First-principles data

Task: estimate the r2SCAN-D4/SMD//B3LYP-D4 with 12 explicit outer waters result for the aqueous half-reaction [Ru(NH3)2(H2O)4]⁴⁺ + e⁻ ⇌ [Ru(NH3)2(H2O)4]³⁺ (remark: the method's mean absolute error on like measurements is 0.30 V).
Answer: standard potential E° vs. SHE 1.35 V